First-principles data

1. Sc₃CoGa₃ (201̄) surface (C2/m): r²SCAN (remark: on (20−1), O next to Sc, H to Co and Sc) activation barrier Ea for H₂O(ads) dissociation calculated with the r2SCAN functional 0.31 eV, final-state energy for H₂O dissociation onto adjacent sites (r2SCAN) -1.96 eV, ETS for H₂O dissociation in r2SCAN -0.669 eV
2. Ti₃RhN (130) surface (Cmcm): r²SCAN (remark: on (130), O next to Ti, H to Rh and Ti) activation barrier Ea for H₂O(ads) dissociation calculated with the r2SCAN functional 0.14 eV, final-state energy for H₂O dissociation onto adjacent sites (r2SCAN) -3.23 eV, ETS for H₂O dissociation in r2SCAN -0.805 eV
3. Mn₅B₃ (001) surface (I4/mcm): r²SCAN (remark: on (001), O next to Mn, H to B and Mn) activation barrier Ea for H₂O(ads) dissociation calculated with the r2SCAN functional 0.45 eV, final-state energy for H₂O dissociation onto adjacent sites (r2SCAN) -1.95 eV, ETS for H₂O dissociation in r2SCAN -0.266 eV
4. V4W3Al (Pmmm), (001) surface: r²SCAN (remark: on the VW side of (001), next to V and W) activation barrier Ea for H₂O(ads) dissociation calculated with the r2SCAN functional 0.29 eV, final-state energy for H₂O dissociation onto adjacent sites (r2SCAN) -2.76 eV